Calculated properties

Compound  Symmetry  System  Theory  Remark  Result
reaction Sc(MeCp)2* → Sc(MeCp)* + (MeCp)* on Al/Sc-terminated Al3Sc(111)  -  -  rev-vdW-DF2  this method missed its lab check; DFT didn't follow the whole path  barrier height from the adsorbed reactant to the transition state 0.54 eV
trimolybdenum silicide (Mo3Si)  Pm-3n, #223  Si self-interstitial  PBEsol + defect scattering theory  not checked against measurements; a host atom left its site as it relaxed  dilute-limit defect resistivity per at.% 31.6 μΩ cm per at.%
the reaction Ir(cod)(Cp)* + O* → Ir(cod)* + cyclo[CH(O)CHCHCHCH]* on Ir(211)  -  cod: 1,5-cyclooctadiene  RPBE//rev-vdW-DF2  this method puts whole depositions too far uphill  ΔE_rxn (species adsorbed separately) -2.43 eV
the aqueous cleavage of the Si-O bond of Si(OH)2F-OSi(OH)3 (a cluster model of SiO2) by two HF  -  3 further explicit waters, etchant at 1 mol/L, its parts already together, associative path  ωB97M-V/SMD//B3LYP-D4  this method missed its lab check  Gibbs free energy of association of the separated reactants into the reactant complex at 25 °C 21.4 kJ/mol; free energy of TS1 (Si–F formation with H transfer) relative to the isolated reactants at 25 °C 42.4 kJ/mol; free energy of intermediate 1 (adduct) at 25 °C with respect to the separated reactants 22.7 kJ/mol; ΔG‡(TS2, H transfer) measured from the separated reactants at 25 °C 40.5 kJ/mol; second-intermediate free energy referenced to the free reactants (adduct, 25 °C) 39.0 kJ/mol; Gibbs free energy of the product complex relative to the separated reactants at 25 °C 3.5 kJ/mol
solution-phase process HCl + [In(OH)3(NH2)]⁻ → NH3 + [InCl(OH)3]⁻ (solvent: water)  -  1 M undissociated species in pure water, implicit solvent only  LC-ωPBE-D3(BJ)/SMD//B3LYP-D4  checked against only a few measurements  Gibbs free energy change for the reaction at 25 °C -143.0 kJ/mol
OH-terminated amorphous SiO2 (4.1 OH nm⁻²)  -  reaction O-H* + Hf(MeCp)2Me2 → O-Hf(MeCp)2Me* + CH4 (Hf(MeCp)2Me2 = dimethylbis(methylcyclopentadienyl)hafnium), in-plane cell area 1.45 nm²  r2SCAN+rVV10  this method missed its lab check on barriers; one patch of a glass that a learned potential made; the slab has a lower form  reaction barrier from the adsorbed state 0.53 eV; apparent barrier (transition state vs. separated reactants) -0.52 eV
ruthenium aluminide (RuAl)  Pm-3m, #221  Zn at the Ru position  r2SCAN  -  ΔV_rel, 216-site supercell 1.6 Å³; minimum interatomic distance between the defect atom and Al 2.69 Å; QTAIM charge of the Zn defect atom -0.37 e
silicon (Si)  -  W interstitial defect  r2SCAN with HSE06 band edges  a lower state may be missing; such peaks were too low in GaN  emission maximum assuming radiative electron capture by a center of charge +1 0.64 eV
(0001)-oriented β-phase Si3N4 with surface densities of 6.0 F/nm² and 6.0 NH/nm², onto which 4.0 HF/nm² have then adsorbed  -  reaction HF(g) → HF(surface, split or whole), 1.50 nm² slab cell  r2SCAN+rVV10  not checked against measurements; a rebuilt layer, which a real surface needn't reach  integral reaction energy at this coverage, averaged from zero coverage -0.97 eV; average reaction energy from 2.7 per nm² to this coverage -0.84 eV
HN(CH3)2 adsorbed on N/Ti-terminated TiN(100)  -  -  detailed balance with unit sticking on r2SCAN+rVV10//rev-vdW-DF2  the same calculation in rev-vdW-DF2 missed its lab check on binding energies  log10(k_des/s⁻¹) at 200 °C 5.6; log10(k_des/s⁻¹) at 300 °C 7.5; log10(k_des/s⁻¹) at 400 °C 8.8
bare Ru(0001) surface  -  tetrakis(tert-butoxo)hafnium adsorbed on a full inhibitor layer of trimethoxy(propyl)silane (bound by Si(nPr)(OMe)3 → SiC6H15O3* + ½ H2; 1.9 per nm²), less one molecule per cell,, 1.57 nm² periodic slab, gas held at 10 Pa  transition-state theory on rev-vdW-DF2//r2SCAN+rVV10  not checked against measurements; with estimated vibrations  log10 of the fractional coverage of physisorbed or chemisorbed intact molecules in equilibrium with the gas at 250 °C, not counting reactions -8.2
amorphous-phase InGaZnO4  -  In atom (neighbours O at 2.00, 2.07, 2.09 and 2.16 Å; nearest metal Zn at 3.13 Å; 2.24 Å from the defect) at an O vacancy (charge +2; the missing O was bonded to 2 In and 1 Zn; nearest metals Zn at 2.1 Å, In at 2.2 Å, In at 2.4 Å, Ga at 3.1 Å and Ga at 3.4 Å)  HSE06 ΔSCF on r2SCAN geometries  not checked against measurements; a learned potential made the glass; without the cell's charged background, about 0.2 eV higher per unit of positive charge  ΔEB(In 3d) with respect to the pristine-film In average 0.48 eV